{"formula": "Ru2O2F5", "sg": "P-1", "xc": "r2SCAN, with faces that a learned potential relaxed and DFT didn't", "5 nm particle formation energy from slabs optimized with a machine learning potential rather than DFT [eV per atom]": -1.579}
{"formula": "α-ZrSi", "sg": "Pnma", "xc": "r2SCAN, quasi-harmonic to first order", "mean linear thermal expansion coefficient at 300 K from r2SCAN [×10⁻⁶ K⁻¹]": 7.4, "mean linear CTE (300–1000 K, r2SCAN) [×10⁻⁶ K⁻¹]": 8.2, "average Grüneisen parameter at 300 K (r2SCAN)": 1.57, "thermal pressure coefficient αK_T at 300 K calculated with r²SCAN [MPa/K]": 3.25, "expt.": "ZrSi (phase not stated): linear thermal expansion coefficient 8.3 10⁻⁶/K"}